DFT results

compound, case, theory, remark, result
Si_i (intralayer) in free-standing monolayer 2H-MoS2, -, HSE06, the same atoms are lower as another defect; such values missed their lab check, charge-state transition level (+1/0) referenced to the VBM 0.31 eV; charge-state transition level (+1/0) under the CBM 1.91 eV; position of the +1/0 defect transition level relative to E_vac -6.07 eV; charge-state transition level (0/−1) referenced to the VBM 2.23 eV; charge-state transition level (0/−1) under the CBM -0.01 eV; position of the 0/-1 defect transition level relative to E_vac -4.15 eV
interstitial hydrogen in amorphous indium gallium zinc oxide (In:Ga:Zn = 1:1:2), "charge +1, as a hydroxyl whose O is bonded to Zn at 1.95 Å, In at 2.25 Å, with the next O 1.92 Å from H", r2SCAN, a learned potential made the glass; this method's wavenumbers just missed their lab check, ν_O-H (harmonic) 3410 cm-1; O–H distance 0.982 Å; Bader atomic charge of H 0.60 e
gaseous HfCl3(NEt2), name: trichloro(diethylamido)hafnium, r2SCAN-D4//ωB97X-D3(BJ), not checked against measurements, vertical IE 8.64 eV; ionization energy (adiabatic) 8.12 eV; adiabatic electron affinity EA_ad 0.64 eV; vertical detachment energy (VDE) of the anion 1.61 eV
amorphous Al2O3 surface bearing 7.2 OH groups per nm², "reaction Zr(NMe2)4 → Zr(NMe2)3* + NMe2* (Zr(NMe2)4 = tetrakis(dimethylamido)zirconium), 1.11 nm² cell, gas at 10 Pa", transition-state theory on ωB97M-V//r2SCAN+rVV10, "r2SCAN+rVV10 missed its lab check on sticking probabilities; crowded by its periodic images; includes a surface proton's move; one patch of a glass that a learned potential made; other bonds change too; the product can fall back, so it assumes a further step that takes 1 s; the saddle may be that of another motion; the slab has a lower form; with estimated vibrations", "log10 of the net turnover frequency in s⁻¹ at 150 °C, neglecting competing reactions -10.7; log10 of the net turnover frequency in s⁻¹ at 250 °C, neglecting competing reactions -8.9; log10 of the net turnover frequency in s⁻¹ at 350 °C, neglecting competing reactions -9.4; log10 of the net turnover frequency in s⁻¹ at 450 °C, neglecting competing reactions -11.0"
an isolated pair of neutral Y and Os atoms, "lowest electronic state found, head-on collision, by centre-of-mass energy", scalar-relativistic Hartree-Fock, "not checked against measurements; lacks spin-orbit coupling, which matters here", minimum internuclear distance at a collision energy of 3 eV 1.878 Å; minimum internuclear distance at a collision energy of 10 eV 1.634 Å; minimum internuclear distance at a collision energy of 30 eV 1.417 Å; minimum internuclear distance at a collision energy of 100 eV 1.171 Å
dimerized (100) surface of Si0.5Ge0.5 with (2×1) periodicity and one hydrogen atom adsorbed on each dimer atom, "C atom (in C5H11O2; bonded to 4 C) of reacted tBuCOOH (turned into C5H11O2 (with H from the slab, on Si)), coverage 0.82 per nm²", r2SCAN ΔSCF on r2SCAN+rVV10 geometries, not checked against measurements; one random arrangement of the alloy; other products may be lower, core-level C 1s binding-energy shift (relative to C bonded to 4 C in gaseous tBuCOOH) -1.37 eV; initial-state part of the C 1s shift (relative to C bonded to 4 C in gaseous tBuCOOH) -0.03 eV; final-state (screening) part of the C 1s shift (relative to C bonded to 4 C in gaseous tBuCOOH) -1.34 eV
Ba-doped SrTiO3 perovskite (4 Ba replacing Sr per 8 f.u.), "one quasi-random cell, stress-free, space group Cc, pseudocubic axes a ≤ b ≤ c, single domain at 0 K and fixed strain", r2SCAN+rVV10 with PBEsol's Born charges and ε∞, "this method missed its lab check; functionals disagree over twofold along one direction; the cell is polar, so this may be a frozen ferroelectric's response; omits the quantum motion that keeps real SrTiO3 non-polar", average total (electronic + ionic) dielectric constant 110; static ε_r (E ∥ a) 120; static permittivity ε_b 120; static relative permittivity along the c axis 90.5
pre-reactive complex in the gas-phase insertion reaction of MoO2F2 with SiF2 to give MoO2(SiF3)F, singlet, PW6B95-D3(BJ)//ωB97X-D3(BJ), not checked against measurements, relative enthalpy ΔH at 298 K (isolated reactants taken as zero) -35.1 kJ/mol
Ta substituting for one Cu atom in the first layer of the Cu(111) surface, -, r2SCAN+rVV10 on rescaled rev-vdW-DF2 geometries, the same calculation in rev-vdW-DF2 missed its lab check on pure metals, "substitutional energy of Ta at the Cu site (μ_Ta and μ_Cu from the pure solids) 1.69 eV; solute segregation energy (zero at the corresponding site 4.1 Å deep, negative where this site is more stable) 0.33 eV"
gaseous AsBr, name: arsenic monobromide, r2SCAN-D4//ωB97X-D3(BJ), not checked against measurements, vertical IE 8.91 eV; ionization energy (adiabatic) 8.83 eV; VEA 1.19 eV; adiabatic electron affinity EA_ad 1.31 eV; vertical detachment energy (VDE) of the anion 1.40 eV
formation of 2 hydrogen adatoms from adsorbed H2 on silicon-terminated PtSi(011) in the b < a < c cell setting, -, harmonic transition-state theory on r2SCAN+rVV10//rev-vdW-DF2, the same calculation in rev-vdW-DF2 missed its lab check on barriers, log10 of the forward rate constant in s⁻¹ at 200 °C 7.4; log10 of the forward rate constant in s⁻¹ at 300 °C 7.8; log10 of the forward rate constant in s⁻¹ at 400 °C 8.0; log10 of the reverse reaction rate per site in s⁻¹ at unit coverages and 300 °C -2.7; log10 of the reactive uptake coefficient per gas-surface collision at T = 300 °C -4.0
vacuum-separated HfO2 (111) slab containing 8 cation planes and constructed from the non-centrosymmetric orthorhombic structure (space group Pca2_1), "polar axis c, with 4 H2O taken up on each face per 45 Å² cell", r2SCAN+rVV10, not checked against measurements; includes the effect of the field from its faces' net charge, excess stress per surface in the direction of the 7.11 Å cell edge (positive values tensile) -1.82 N/m; excess in-plane normal force per unit width per face perpendicular to the 7.11 Å cell edge (positive in tension) -0.82 N/m; unsigned excess shear stress τ per film face along the cell's 7.11 Å side 0.55 N/m